1. Au1 Cs1 O2 (I-42d): r2SCAN meta-GGA volume per atom 26.5 Å³/atom